monoclinic HfO2 (P21/c), Sn on Hf's site next to a vacancy of O, on the O site with 3 Hf neighbours at a mean 2.08 Å, net spin 0 μB at charge +2 and 1 μB at charge +1, in a metastable form at charge +1 by hybrid DFT (HSE06) (remark: one charge is never the lowest (negative U); such values missed their lab check) -> reorganization energy in charge state +2, from the optimized geometry of charge state +1 1.62 eV, Huang–Rhys factor S for relaxation in charge state +2 from the geometry of charge state +1 52, ħω_eff, charge state q = +2, along the +2/+1 configuration coordinate 28 meV, reorganization energy in charge state +1, from the optimized geometry of charge state +2 1.51 eV, Huang–Rhys factor S for relaxation in charge state +1 from the geometry of charge state +2 47, ħω_eff, charge state q = +1, along the +2/+1 configuration coordinate 28 meV
α-quartz silica (P3221), H at an interstitial site next to an O self-interstitial, M_tot = 1 μ_B at q = 0, M_tot = 0 μ_B at q = -1, metastable state at q = 0 by HISS (remark: such values missed their lab check) -> reorganization energy in charge state 0, from the optimized geometry of charge state -1 2.26 eV, reorganization energy in charge state -1, from the optimized geometry of charge state 0 3.10 eV
beta-Si3N4 (P63/m), vanadium (V, which isn't a vacancy) on Si's site, net spin 2 μB at charge -1 and 3 μB at charge -2 by DD-r2SCAN (remark: such values missed their lab check) -> reorganization energy in charge state -1, from the optimized geometry of charge state -2 0.82 eV, Huang–Rhys factor S for relaxation in charge state -1 from the geometry of charge state -2 11, ħω_eff, charge state q = -1, along the -1/-2 configuration coordinate 62 meV, reorganization energy in charge state -2, from the optimized geometry of charge state -1 0.76 eV, Huang–Rhys factor S for relaxation in charge state -2 from the geometry of charge state -1 11, ħω_eff, charge state q = -2, along the -1/-2 configuration coordinate 57 meV
4H-silicon carbide (P63mc), B dopant on a C site, k configuration on the C sublattice, M(q = 0) = 1 μ_B, M(q = -1) = 0 μ_B by HISS (remark: such values missed their lab check) -> reorganization energy in charge state 0, from the optimized geometry of charge state -1 0.45 eV, Huang–Rhys factor S for relaxation in charge state 0 from the geometry of charge state -1 6.2, ħω_eff, charge state q = 0, along the 0/-1 configuration coordinate 66 meV, reorganization energy in charge state -1, from the optimized geometry of charge state 0 0.53 eV, Huang–Rhys factor S for relaxation in charge state -1 from the geometry of charge state 0 6.5, ħω_eff, charge state q = -1, along the 0/-1 configuration coordinate 76 meV
IGZO (P2/m), P dopant on an O site, cation-ordered structure, O site coordinated by 3 In + 1 Zn (mean distance 2.12 Å), total magnetic moment 1 μB for q = +4 and 0 μB for q = +3 by DFT (r2SCAN) (remark: it has rearranged away from the named sites; one charge is never the lowest (negative U); an unsure charge correction; from an extrapolated curve; such values missed their lab check) -> reorganization energy in charge state +3, from the optimized geometry of charge state +4 0.95 eV
silicon-I, C–vacancy pair, spin magnetic moments of 1 and 0 μB in charge states +1 and 0, respectively by DD-r2SCAN (remark: the spin is unsure; may be a broken-symmetry spin state; such values missed their lab check) -> reorganization energy in charge state +1, from the optimized geometry of charge state 0 0.15 eV, Huang–Rhys factor S for relaxation in charge state +1 from the geometry of charge state 0 12, ħω_eff, charge state q = +1, along the +1/0 configuration coordinate 13 meV, reorganization energy in charge state 0, from the optimized geometry of charge state +1 0.16 eV, Huang–Rhys factor S for relaxation in charge state 0 from the geometry of charge state +1 12, ħω_eff, charge state q = 0, along the +1/0 configuration coordinate 14 meV
wurtzite gallium nitride, Co dopant on a Ga site, spin magnetic moments of 4 and 3 μB in charge states 0 and -1, respectively by DD-r2SCAN (remark: such values missed their lab check) -> reorganization energy in charge state 0, from the optimized geometry of charge state -1 0.52 eV, Huang–Rhys factor S for relaxation in charge state 0 from the geometry of charge state -1 7.5, ħω_eff, charge state q = 0, along the 0/-1 configuration coordinate 64 meV, reorganization energy in charge state -1, from the optimized geometry of charge state 0 0.52 eV, Huang–Rhys factor S for relaxation in charge state -1 from the geometry of charge state 0 7.7, ħω_eff, charge state q = -1, along the 0/-1 configuration coordinate 62 meV